Computed values

- half-Heusler yttrium platinum antimonide: r²SCAN+rVV10, harmonic max. phonon freq. (r2SCAN) 209 1/cm, wavenumber of the largest imaginary mode at the r²SCAN level (written as negative, 0 if absent) 0 1/cm, r2SCAN-calculated lowest optical vibrational frequency at Γ (minus sign for imaginary modes) 129 1/cm, r2SCAN Sb-projected mean phonon frequency ⟨ω⟩ 134 1/cm, square root of the one-axis MSD of antimony atoms at 298 K from vdW-corrected r²SCAN 0.070 Å